Relaxed structures from a DFT study of interstitial H near the interface of orthorhombic Hf0.5Zr0.5O2(100) on amorphous Al2O3

They can include metastable forms and reference structures, such as a clean host or a free molecule. Learned potentials proposed many of the starting structures, and made any amorphous part.

A periodic cell (Al54HHf25O181Zr25, charge +1), relaxed in r2SCAN:
286
Lattice="11.3069 0 0 0.0483 11.343 0 0 0 24.4208" pbc="T T T"
O 7.103 3.953 0.037
O 2.417 5.846 0.013
O 6.186 1.583 0.075
O 1.382 3.432 0.142
O 7.515 8.703 0.129
O 4.474 10.735 0.071
O 4.684 4.48 0.232
O 8.613 6.122 0.157
O 3.631 8.187 0.214
O 10.097 10.079 0.386
O 8.986 2.18 0.496
O 11.132 6.453 0.501
O 1.821 11.006 0.54
Zr 6.423 11.095 0.958
Zr 1.903 1.68 1.141
Zr 8.861 4.251 1.148
Zr 4.158 6.379 1.115
Zr 11.107 8.319 1.246
Hf 1.068 5.072 1.449
Hf 5.542 3.031 1.465
Hf 7.556 7.221 1.521
Hf 3.241 9.765 1.523
Hf 9.877 0.622 1.552
O 3.786 1.805 1.794
O 8.17 10.95 1.955
O 10.648 4.036 2.071
O 1.547 8.612 2.088
O 5.934 6.179 2.245
O 9.444 7.923 2.418
O 0.417 1.139 2.499
O 5.091 10.226 2.476
O 7.31 3.412 2.56
O 2.796 5.641 2.559
O 6.07 1.219 2.697
O 1.636 3.394 2.775
O 8.371 5.67 2.797
O 3.861 8.006 2.776
O 10.572 10.276 2.865
O 0.371 6.414 3.091
O 7.095 8.547 3.112
O 9.394 1.759 3.218
O 4.873 3.938 3.211
O 2.646 10.943 3.161
Zr 4.361 0.648 3.747
Zr 8.808 9.661 3.726
Zr 11.148 2.888 3.792
Zr 2.115 7.434 3.821
Zr 6.595 5.125 3.883
Hf 7.563 1.843 4.082
Hf 3.074 4.085 4.13
Hf 9.881 6.367 4.085
Hf 5.335 8.653 4.112
Hf 0.796 10.899 4.116
O 3.172 2.023 4.628
O 7.711 11.118 4.622
O 10 4.335 4.661
O 5.447 6.614 4.71
O 0.939 8.864 4.659
O 0.141 1.279 5.142
O 2.41 5.823 5.148
O 9.215 8.093 5.095
O 4.688 10.391 5.135
O 6.938 3.529 5.195
O 5.8 1.305 5.371
O 1.309 3.55 5.407
O 8.096 5.829 5.386
O 3.557 8.125 5.403
O 10.356 10.37 5.437
O 8.838 2.016 5.834
O 4.35 4.288 5.842
O 11.13 6.561 5.812
O 6.629 8.851 5.816
O 2.08 11.079 5.853
Zr 1.95 1.786 6.421
Zr 8.75 4.081 6.428
Zr 4.23 6.364 6.429
Zr 11.007 8.63 6.417
Zr 6.508 10.905 6.404
Hf 9.979 0.613 6.736
Hf 0.967 5.141 6.736
Hf 7.767 7.417 6.724
Hf 5.497 2.873 6.757
Hf 3.259 9.697 6.757
O 3.791 1.705 7.298
O 10.587 3.974 7.303
O 6.087 6.249 7.259
O 1.54 8.573 7.299
O 8.319 10.812 7.312
O 2.739 5.648 7.73
O 0.456 1.103 7.752
O 7.266 3.405 7.782
O 9.526 7.943 7.772
O 5.055 10.194 7.812
O 6.153 1.148 8.037
O 8.457 5.665 7.997
O 3.905 7.951 8.015
O 10.652 10.196 8.037
O 1.615 3.381 8.057
O 9.401 1.76 8.491
O 4.899 3.972 8.493
O 0.378 6.283 8.457
O 7.167 8.5 8.464
O 2.689 10.8 8.512
Zr 6.627 5.158 9.029
Zr 2.125 7.381 9.024
Zr 4.394 0.578 9.058
Zr 11.111 2.859 9.066
Zr 8.845 9.709 9.092
Hf 0.825 10.82 9.305
Hf 7.605 1.856 9.428
Hf 3.099 4.006 9.372
Hf 9.888 6.389 9.36
Hf 5.389 8.577 9.414
O 5.367 6.533 9.832
O 3.188 1.963 9.936
O 0.932 8.809 9.915
O 10.062 4.364 9.997
O 7.714 11.175 9.973
O 0.184 1.185 10.326
O 2.433 5.725 10.259
O 6.995 3.582 10.381
O 9.306 8.11 10.426
O 4.742 10.327 10.524
O 8.06 5.889 10.556
O 10.302 10.434 10.635
O 5.736 1.343 10.715
O 1.305 3.472 10.728
O 3.524 8.059 10.675
O 6.794 8.897 11.014
O 8.884 2.022 11.172
O 4.356 4.231 11.218
O 11.124 6.606 11.188
O 2.106 10.91 11.196
Zr 1.883 1.552 11.545
Zr 4.11 6.272 11.647
Zr 8.628 4.168 11.668
Zr 11.066 8.758 11.652
Zr 6.526 10.868 11.71
Hf 0.809 5.053 11.892
Hf 7.893 7.426 11.969
Hf 3.396 9.546 12.111
Hf 10.011 0.617 12.169
Hf 5.351 2.749 12.205
O 5.917 6.845 12.344
O 10.46 4.116 12.658
O 2.359 5.923 12.746
O 8.449 10.684 12.708
O 3.438 1.969 12.761
O 1.519 8.544 12.78
O 0.389 1.627 12.952
O 7.098 3.413 12.986
O 8.345 5.725 13.114
O 9.69 8.096 13.144
O 11.114 10.361 13.121
O 6.13 0.933 13.22
O 5.211 9.8 13.199
O 3.822 7.709 13.451
O 7.401 8.269 13.842
O 9.414 1.977 13.915
Al 10.96 2.97 13.945
O 1.371 3.864 13.905
Al 5.639 7.818 13.889
O 2.875 10.465 13.894
Al 2.107 7.175 14.033
O 4.429 3.82 14.092
Al 8.689 9.522 14.084
Al 2.91 2.912 14.175
Al 1.205 9.943 14.182
Al 7.91 2.743 14.378
O 0.321 6.374 14.462
Al 10.199 7.373 14.748
Al 6.418 0.349 14.848
Al 7.701 5.763 14.752
O 5.952 6.105 14.796
Al 4.237 9.967 14.986
Al 4.508 5.177 15.166
O 1.566 8.44 15.265
O 7.801 10.574 15.272
O 8.081 4.161 15.435
Al 0.956 4.951 15.38
O 2.77 5.795 15.36
O 10.041 9.07 15.42
O 6.988 1.835 15.52
O 5.287 8.542 15.488
O 2.394 2.131 15.566
O 10.798 3.869 15.58
O 0.79 10.999 15.637
O 8.944 6.613 15.75
O 5.085 11.33 15.812
Al 1.694 0.918 16.499
O 3.249 9.951 16.505
Al 11.026 9.99 16.589
Al 9.372 4.01 16.655
O 4.48 4.866 16.914
Al 2.203 8.668 16.897
Al 6.142 8.155 16.981
Al 8.23 10.317 16.966
Al 7.331 1.992 17.212
O 1.155 5.223 17.202
O 9.082 2.347 17.266
O 7.875 8.642 17.336
Al 2.924 5.624 17.357
O 6.659 6.47 17.438
O 9.832 10.929 17.46
Al 4.355 10.995 17.484
O 3.107 7.369 17.642
O 0.504 1.416 17.74
Al 8.577 6.897 17.669
O 7.313 0.297 17.778
O 0.734 9.182 17.804
O 2.814 0.64 17.855
Al 5.954 4.856 17.894
O 5.345 9.398 17.922
O 6.454 3.212 17.962
O 8.995 5.092 18
Al 10.145 1.242 18.159
O 10.345 7.163 18.276
Al 0.227 5.853 18.584
O 5.057 0.231 19.037
Al 1.663 1.092 19.169
O 3.125 5.361 19.223
Al 0.068 8.351 19.308
O 1.259 7.013 19.441
Al 6.911 0.087 19.493
Al 3.077 7.28 19.473
Al 4.993 9.269 19.61
O 1.67 2.853 19.743
O 5.851 4.967 19.659
O 7.987 6.83 19.732
O 10.178 2.087 19.757
O 10.861 4.741 19.779
O 3.198 9.192 19.78
O 4.944 7.494 19.873
Al 9.047 5.141 19.963
O 0.539 11.177 19.975
O 8.729 0.148 20.108
Al 3.045 3.907 20.205
O 9.865 8.911 20.164
O 4.436 2.849 20.295
O 8.122 3.702 20.313
Al 6.309 6.488 20.303
Al 4.455 1.095 20.442
O 6.782 1.634 20.356
Al 0.066 3.188 20.397
Al 6.268 3.391 20.431
O 6.431 9.987 20.376
O 2.773 0.55 20.506
Al 8.58 1.966 20.642
Al 2.062 10.245 20.735
Al 10.245 10.618 20.671
O 0.887 8.906 20.98
Al 8.918 7.708 21.148
O 9.32 6.002 21.58
H 4.161 6.814 21.825
O 2.522 4.321 21.926
O 5.018 0.313 21.968
O 3.253 7.126 22.024
O 0.203 2.76 22.108
O 6.261 6.288 22.054
O 7.747 8.683 22.06
Al 6.34 10.312 22.12
O 6.211 3.537 22.26
O 8.724 2.07 22.408
O 0.518 6.41 22.418
Al 0.258 8.161 22.424
O 2.791 10.139 22.414
O 10.344 10.55 22.419
O 5.304 8.913 22.587
Al 2.109 5.859 22.734
Al 1.78 2.984 22.898
O 9.874 7.991 22.932
Al 3.624 8.706 22.988
Al 3.661 0.188 23.115
Al 6.592 7.785 23.138
Al 10.054 6.015 23.315
O 2.74 1.629 23.384
Al 7.258 2.495 23.37
Al 10.174 2.475 23.426
Al 6.024 4.973 23.413
Al 8.854 9.584 23.433
O 7.459 10.878 23.384
O 10.035 4.234 23.769
O 0.862 8.946 23.843
Al 0.275 10.691 23.84
O 11.152 1.109 24.233
O 5.926 6.675 24.343

A periodic cell (Al54HHf25O181Zr25, net moment 1 μB), relaxed in r2SCAN:
286
Lattice="11.3069 0 0 0.0483 11.343 0 0 0 24.4208" pbc="T T T"
O 6.227 1.486 0.121
O 1.345 3.404 0.142
O 7.022 3.915 0.092
O 8.494 6.255 0.068
O 3.587 8.194 0.112
O 4.468 10.75 0.091
O 6.817 8.612 0.295
O 10.067 10.066 0.313
O 8.921 2.194 0.445
O 4.517 4.238 0.371
O 11.047 6.462 0.499
O 1.79 10.988 0.54
Zr 6.422 10.936 0.944
Zr 1.899 1.665 1.146
Zr 8.809 4.31 1.128
Zr 4.099 6.388 1.053
Zr 11.117 8.346 1.22
Hf 1.036 5.061 1.417
Hf 9.854 0.621 1.544
Hf 5.537 2.902 1.535
Hf 3.253 9.725 1.473
Hf 7.631 7.338 1.599
O 3.764 1.737 1.855
O 8.182 10.889 1.948
O 10.598 4.001 2.022
O 6 6.2 2.004
O 1.556 8.563 2.043
O 9.469 7.96 2.43
O 0.408 1.139 2.485
O 2.766 5.621 2.51
O 5.081 10.172 2.494
O 7.327 3.395 2.575
O 3.865 7.963 2.715
O 6.065 1.168 2.752
O 1.605 3.396 2.76
O 8.389 5.681 2.776
O 10.6 10.277 2.808
O 0.358 6.381 3.076
O 2.639 10.885 3.145
O 9.378 1.725 3.2
O 4.887 3.957 3.217
O 7.132 8.555 3.205
Zr 4.339 0.611 3.766
Zr 11.132 2.882 3.782
Zr 6.59 5.123 3.822
Zr 2.112 7.415 3.794
Zr 8.853 9.697 3.771
Hf 7.552 1.846 4.109
Hf 3.064 4.078 4.113
Hf 9.893 6.364 4.109
Hf 5.318 8.651 4.109
Hf 0.81 10.896 4.104
O 3.164 2.017 4.611
O 9.995 4.336 4.641
O 5.414 6.579 4.609
O 0.924 8.846 4.621
O 7.721 11.122 4.637
O 0.139 1.28 5.123
O 2.405 5.816 5.115
O 9.224 8.101 5.109
O 6.923 3.562 5.176
O 4.684 10.382 5.151
O 5.803 1.305 5.379
O 1.306 3.547 5.396
O 8.092 5.844 5.363
O 3.557 8.117 5.371
O 10.36 10.376 5.402
O 8.841 2.032 5.819
O 4.319 4.276 5.838
O 11.132 6.556 5.808
O 6.594 8.829 5.825
O 2.08 11.072 5.835
Zr 1.959 1.787 6.427
Zr 8.739 4.099 6.426
Zr 4.225 6.353 6.409
Zr 11.012 8.636 6.419
Zr 6.51 10.905 6.427
Hf 9.985 0.623 6.733
Hf 0.969 5.134 6.739
Hf 7.766 7.428 6.728
Hf 5.486 2.872 6.762
Hf 3.26 9.692 6.768
O 6.082 6.243 7.219
O 3.793 1.705 7.292
O 10.583 3.983 7.287
O 1.547 8.552 7.272
O 8.343 10.801 7.281
O 0.461 1.115 7.738
O 2.74 5.664 7.705
O 7.263 3.416 7.76
O 9.539 7.946 7.771
O 5.063 10.188 7.821
O 6.183 1.145 8.012
O 8.455 5.679 7.989
O 3.909 7.95 8.001
O 10.673 10.205 8.011
O 1.617 3.394 8.054
O 9.405 1.777 8.464
O 4.898 3.981 8.489
O 0.379 6.278 8.452
O 7.165 8.505 8.458
O 2.678 10.784 8.494
Zr 6.627 5.168 9.023
Zr 2.13 7.374 9.021
Zr 4.425 0.552 9.084
Zr 11.113 2.865 9.066
Zr 8.858 9.723 9.093
Hf 0.836 10.818 9.312
Hf 7.614 1.862 9.418
Hf 3.11 3.977 9.394
Hf 9.891 6.407 9.365
Hf 5.384 8.584 9.425
O 5.369 6.538 9.827
O 3.177 1.949 9.944
O 0.919 8.794 9.898
O 7.756 11.195 9.941
O 10.07 4.381 9.99
O 2.434 5.712 10.249
O 0.18 1.194 10.31
O 7.029 3.606 10.348
O 9.299 8.125 10.436
O 8.063 5.908 10.552
O 4.65 10.31 10.563
O 10.32 10.44 10.636
O 5.731 1.401 10.698
O 1.299 3.472 10.729
O 3.507 8.041 10.676
O 6.777 8.905 11.003
O 8.904 2.047 11.158
O 4.356 4.235 11.219
O 11.124 6.616 11.183
O 2.057 10.889 11.215
Zr 1.878 1.539 11.545
Zr 8.629 4.178 11.658
Zr 4.101 6.271 11.656
Zr 11.072 8.77 11.656
Zr 6.493 10.879 11.668
Hf 0.805 5.058 11.883
Hf 7.883 7.44 11.97
Hf 3.401 9.54 12.13
Hf 10.002 0.619 12.168
Hf 5.338 2.731 12.221
O 5.909 6.861 12.353
O 10.459 4.14 12.662
O 2.34 5.936 12.749
O 8.458 10.7 12.707
O 3.422 1.991 12.769
O 1.506 8.544 12.807
O 0.376 1.645 12.951
O 7.095 3.422 12.971
O 8.337 5.737 13.109
O 9.687 8.105 13.147
O 11.11 10.369 13.134
O 6.078 0.956 13.216
O 5.203 9.782 13.266
O 3.812 7.7 13.452
O 9.411 2.001 13.919
Al 10.959 2.989 13.946
O 1.365 3.884 13.928
Al 5.627 7.854 13.894
O 7.4 8.272 13.855
O 2.868 10.483 13.906
O 4.404 3.86 14.113
Al 2.1 7.184 14.056
Al 8.683 9.538 14.073
Al 2.901 2.932 14.181
Al 1.204 9.949 14.191
Al 7.899 2.75 14.365
O 0.311 6.395 14.498
Al 7.683 5.772 14.739
Al 6.4 0.341 14.821
O 5.943 6.119 14.824
Al 10.181 7.383 14.755
Al 4.224 9.976 15.002
Al 4.477 5.215 15.189
O 1.58 8.459 15.298
O 7.792 10.582 15.265
O 8.067 4.168 15.426
Al 0.964 4.975 15.407
O 2.756 5.849 15.381
O 10.031 9.079 15.429
O 6.986 1.826 15.502
O 5.249 8.527 15.515
O 2.408 2.13 15.566
O 10.799 3.89 15.592
O 0.787 11.016 15.64
O 8.92 6.617 15.754
O 5.089 11.332 15.827
Al 1.715 0.918 16.499
O 3.237 9.977 16.531
Al 9.362 4.018 16.637
Al 11.029 10.001 16.584
O 4.446 4.893 16.944
Al 2.218 8.672 16.946
Al 6.119 8.162 16.997
Al 8.228 10.324 16.953
Al 7.327 1.987 17.192
O 1.172 5.229 17.236
O 9.076 2.356 17.256
O 7.862 8.648 17.322
Al 2.926 5.685 17.454
O 6.625 6.482 17.505
O 9.832 10.948 17.452
Al 4.367 11.002 17.499
O 0.522 1.443 17.731
Al 8.582 6.919 17.66
O 7.308 0.3 17.777
O 3.081 7.407 17.777
O 0.729 9.213 17.816
O 2.845 0.681 17.867
O 6.447 3.21 17.939
Al 5.929 4.843 17.893
O 5.349 9.42 17.931
O 8.989 5.093 17.989
Al 10.16 1.267 18.141
O 10.357 7.173 18.233
Al 0.235 5.874 18.595
O 5.065 0.197 19.083
Al 1.691 1.138 19.164
O 3.115 5.376 19.296
Al 0.046 8.367 19.281
Al 6.936 0.086 19.498
O 1.208 7.027 19.503
O 8.063 6.876 19.648
Al 5.001 9.305 19.627
O 10.177 2.134 19.738
O 1.671 2.884 19.749
O 5.864 4.969 19.667
Al 3.052 7.284 19.747
O 10.848 4.771 19.796
O 3.215 9.246 19.831
Al 9.049 5.143 19.901
O 4.976 7.537 19.879
O 0.567 11.25 19.948
O 8.759 0.179 20.09
Al 6.351 6.549 20.13
O 9.82 8.962 20.104
Al 3.06 3.908 20.233
O 6.795 1.643 20.344
O 4.453 2.848 20.306
O 8.114 3.731 20.339
Al 0.069 3.214 20.403
O 6.508 9.964 20.37
O 2.785 0.599 20.534
Al 4.483 1.09 20.476
Al 6.269 3.393 20.459
Al 8.587 1.984 20.632
Al 10.299 10.649 20.604
Al 2.068 10.291 20.736
O 0.81 9.002 20.939
Al 8.907 7.779 21.134
O 9.229 6.011 21.584
O 2.949 7.215 21.791
O 2.546 4.302 21.946
H 7.717 5.993 21.898
O 6.758 6.334 21.871
O 5.049 0.262 21.978
O 0.204 2.79 22.118
Al 6.37 10.223 22.128
O 7.754 8.714 22.189
O 6.181 3.459 22.298
O 8.74 2.063 22.395
O 0.437 6.333 22.419
Al 0.349 8.104 22.365
O 2.766 10.125 22.419
O 10.368 10.666 22.361
O 5.253 8.851 22.452
Al 2.112 5.902 22.641
O 9.924 8.058 22.787
Al 3.561 8.56 22.805
Al 1.796 2.981 22.91
Al 3.665 0.145 23.105
Al 6.442 7.697 23.15
Al 9.016 9.726 23.224
Al 10.044 6.047 23.3
O 2.739 1.602 23.391
Al 10.178 2.5 23.42
O 7.509 10.807 23.42
Al 7.345 2.418 23.486
Al 5.73 4.665 23.532
O 9.953 4.268 23.754
O 5.371 6.38 23.786
O 0.83 8.937 23.808
Al 0.308 10.704 23.821
O 11.124 1.114 24.239
O 2.36 5.844 24.373

A periodic cell (Al54HHf25O181Zr25, charge -1), relaxed in r2SCAN:
286
Lattice="11.3069 0 0 0.0483 11.343 0 0 0 24.4208" pbc="T T T"
O 7.077 3.875 0.023
O 8.555 6.084 0.122
O 3.506 8.222 0.064
O 4.47 10.778 0.103
O 6.059 1.635 0.168
O 1.431 3.431 0.172
O 4.66 4.486 0.166
O 5.813 7.126 0.186
O 8.874 2.114 0.424
O 10.103 10.162 0.367
O 11.071 6.461 0.512
O 1.799 11 0.544
Zr 4.113 6.421 1.032
Zr 6.357 11.169 1.004
Zr 8.817 4.26 1.108
Zr 1.895 1.668 1.154
Zr 11.08 8.35 1.196
Hf 1.04 5.077 1.409
Hf 7.503 7.234 1.443
Hf 3.228 9.73 1.438
Hf 9.858 0.627 1.548
Hf 5.53 3.103 1.503
O 3.761 1.836 1.846
O 10.615 3.986 2.023
O 8.153 10.925 1.981
O 5.945 5.944 2.15
O 1.523 8.58 2.063
O 9.426 7.955 2.393
O 0.402 1.135 2.518
O 2.776 5.628 2.531
O 5.04 10.224 2.503
O 7.317 3.402 2.58
O 6.045 1.228 2.738
O 3.865 7.978 2.699
O 1.595 3.405 2.791
O 8.368 5.698 2.762
O 10.558 10.282 2.854
O 0.354 6.372 3.104
O 7.042 8.518 3.059
O 2.617 10.927 3.137
O 9.368 1.752 3.217
O 4.854 3.889 3.292
Zr 4.311 0.653 3.737
Zr 8.778 9.66 3.675
Zr 11.117 2.893 3.779
Zr 2.097 7.421 3.773
Zr 6.594 5.132 3.865
Hf 7.54 1.843 4.095
Hf 3.039 4.088 4.121
Hf 9.854 6.382 4.056
Hf 5.294 8.672 4.085
Hf 0.783 10.902 4.103
O 3.125 2.016 4.644
O 9.967 4.338 4.644
O 0.918 8.848 4.637
O 7.688 11.107 4.632
O 5.409 6.612 4.655
O 0.122 1.284 5.146
O 2.39 5.83 5.137
O 9.19 8.101 5.08
O 4.662 10.399 5.146
O 6.922 3.533 5.207
O 5.78 1.305 5.391
O 1.282 3.557 5.418
O 8.084 5.839 5.375
O 3.535 8.133 5.363
O 10.347 10.37 5.434
O 8.826 2.016 5.841
O 11.099 6.557 5.816
O 6.599 8.84 5.792
O 4.31 4.286 5.87
O 2.057 11.074 5.852
Zr 1.931 1.79 6.421
Zr 8.736 4.088 6.418
Zr 4.216 6.364 6.4
Zr 10.996 8.627 6.397
Zr 6.493 10.901 6.396
Hf 9.97 0.607 6.731
Hf 0.949 5.149 6.729
Hf 7.756 7.424 6.707
Hf 3.247 9.696 6.746
Hf 5.48 2.877 6.758
O 6.075 6.239 7.236
O 3.771 1.706 7.309
O 10.571 3.973 7.305
O 1.529 8.564 7.289
O 8.306 10.808 7.313
O 2.726 5.657 7.718
O 0.442 1.101 7.757
O 7.257 3.403 7.783
O 9.515 7.943 7.763
O 5.043 10.192 7.812
O 8.446 5.668 7.991
O 3.9 7.948 7.995
O 10.644 10.192 8.034
O 6.138 1.149 8.05
O 1.602 3.384 8.067
O 7.154 8.498 8.448
O 9.391 1.752 8.499
O 4.892 3.966 8.511
O 0.37 6.279 8.462
O 2.678 10.793 8.509
Zr 6.623 5.153 9.024
Zr 2.124 7.374 9.014
Zr 4.385 0.572 9.062
Zr 11.098 2.855 9.069
Zr 8.837 9.704 9.089
Hf 0.814 10.813 9.307
Hf 7.596 1.849 9.435
Hf 3.09 3.996 9.378
Hf 9.88 6.382 9.36
Hf 5.381 8.575 9.409
O 5.363 6.528 9.823
O 3.182 1.958 9.947
O 0.929 8.799 9.914
O 10.051 4.355 10.003
O 7.702 11.167 9.972
O 0.182 1.181 10.331
O 2.439 5.718 10.253
O 6.999 3.58 10.382
O 9.303 8.101 10.42
O 4.739 10.32 10.517
O 8.057 5.879 10.555
O 10.302 10.425 10.63
O 5.727 1.339 10.738
O 1.299 3.469 10.742
O 3.521 8.053 10.665
O 6.789 8.881 11.001
O 8.879 2.01 11.18
O 4.353 4.217 11.246
O 11.118 6.588 11.193
O 2.106 10.904 11.195
Zr 1.879 1.541 11.555
Zr 4.104 6.265 11.648
Zr 8.619 4.16 11.681
Zr 11.067 8.744 11.657
Zr 6.518 10.853 11.724
Hf 0.8 5.04 11.92
Hf 7.886 7.413 11.973
Hf 3.394 9.531 12.118
Hf 10.011 0.605 12.178
Hf 5.341 2.732 12.244
O 5.914 6.823 12.34
O 10.449 4.099 12.678
O 2.36 5.918 12.745
O 8.457 10.66 12.689
O 3.429 1.952 12.784
O 1.512 8.52 12.794
O 0.39 1.619 12.957
O 7.1 3.393 13.004
O 8.32 5.706 13.123
O 9.685 8.065 13.132
O 11.124 10.346 13.11
O 6.143 0.919 13.235
O 5.199 9.802 13.175
O 3.828 7.697 13.44
O 7.385 8.27 13.818
O 9.421 1.95 13.923
O 1.375 3.862 13.902
Al 5.64 7.769 13.906
O 2.871 10.441 13.894
Al 10.97 2.955 13.971
Al 2.124 7.146 14.065
Al 8.692 9.499 14.075
Al 2.894 2.887 14.207
O 4.425 3.775 14.16
Al 1.206 9.908 14.202
Al 7.924 2.724 14.396
O 0.325 6.345 14.477
Al 7.704 5.72 14.789
O 5.944 6.06 14.79
Al 10.194 7.34 14.753
Al 6.419 0.349 14.876
Al 4.229 9.95 15
Al 4.5 5.146 15.233
O 7.8 10.559 15.237
O 1.602 8.412 15.293
Al 0.986 4.935 15.421
O 2.781 5.795 15.361
O 10.064 9.044 15.382
O 6.971 1.849 15.536
O 8.14 4.125 15.454
O 5.288 8.523 15.487
O 2.307 2.12 15.577
O 10.834 3.826 15.61
O 0.781 10.974 15.626
O 8.924 6.615 15.737
O 5.061 11.33 15.795
Al 1.607 0.914 16.532
O 3.254 9.93 16.51
Al 11.04 9.945 16.586
Al 9.414 3.926 16.712
Al 8.237 10.288 16.93
O 4.47 4.871 16.987
Al 6.124 8.144 17.008
Al 2.248 8.628 16.952
Al 7.321 2.003 17.238
O 1.189 5.21 17.235
O 7.855 8.628 17.319
O 9.073 2.287 17.35
O 6.66 6.446 17.401
O 9.828 10.869 17.398
Al 2.942 5.653 17.501
Al 4.327 11.012 17.487
O 7.288 0.27 17.682
Al 8.571 6.881 17.712
O 0.423 1.366 17.781
O 3.146 7.374 17.762
O 0.772 9.183 17.803
O 2.76 0.623 17.851
O 5.33 9.417 17.928
O 6.472 3.249 18.007
Al 5.947 4.9 17.997
O 9.079 5.073 17.996
O 10.373 7.186 18.196
Al 10.068 1.107 18.337
Al 0.204 5.865 18.578
O 5.075 0.403 18.927
Al 1.626 1.095 19.182
O 3.155 5.351 19.314
Al 0.095 8.346 19.287
Al 6.869 0.094 19.377
O 1.252 6.993 19.455
O 8.019 6.801 19.648
Al 5.011 9.163 19.614
O 1.708 2.87 19.748
O 8.928 0.245 19.805
O 10.264 2.196 19.8
O 5.924 4.977 19.771
Al 3.083 7.232 19.788
O 3.242 9.195 19.84
O 10.88 4.819 19.851
O 5.029 7.444 19.924
Al 9.056 5.201 19.997
O 0.55 11.171 19.965
O 9.903 8.917 20.075
O 6.917 1.598 20.274
O 4.487 2.836 20.304
O 8.163 3.733 20.349
Al 3.096 3.888 20.252
O 6.356 10.052 20.296
Al 4.456 1.079 20.42
Al 0.132 3.271 20.434
Al 6.334 3.329 20.403
O 2.78 0.557 20.504
Al 8.668 2.012 20.606
Al 6.364 6.48 20.552
Al 2.067 10.249 20.745
Al 10.242 10.59 20.675
O 0.88 8.918 20.968
Al 8.829 7.904 21.164
O 9.223 6.081 21.596
H 7.205 7.669 21.592
O 3.056 7.202 21.806
O 8.168 9.584 21.799
O 5.076 0.334 21.943
O 2.562 4.327 21.949
O 0.27 2.801 22.14
Al 6.51 10.365 22.082
O 6.275 3.207 22.248
O 6.043 6.031 22.317
O 8.813 1.98 22.369
O 0.449 6.372 22.442
Al 0.259 8.14 22.395
O 2.834 10.131 22.409
O 10.51 10.709 22.405
O 5.412 8.943 22.529
Al 2.125 5.945 22.642
O 9.84 8.065 22.843
Al 3.672 8.598 22.769
Al 1.845 3.005 22.929
Al 3.718 0.172 23.08
Al 6.526 7.673 23.13
Al 5.915 4.575 23.288
Al 10.011 6.02 23.263
O 2.766 1.609 23.399
Al 10.218 2.471 23.384
Al 8.922 9.733 23.395
Al 7.376 2.239 23.478
O 7.392 11.078 23.573
O 10.011 4.218 23.757
O 0.789 8.952 23.838
Al 0.32 10.739 23.826
O 11.174 1.177 24.3
O 7.698 8.607 24.281
O 2.385 5.86 24.381
